Computed values

| formula | symmetry | method | remark | result |
|---|---|---|---|---|
| TaNb2Pt3Al6 | Cmmm | MS2 | doubtful: it includes the strain energy of another functional's geometry | mixing energy relative to NbPtAl2 and TaPtAl2 in the P4/mmm structure 1.232 meV atom⁻¹ |
| InGaPAs | P3m1 | WC | - | lowest q = 0 optical phonon frequency ν_opt (minus sign if imaginary) 50.89 1/cm |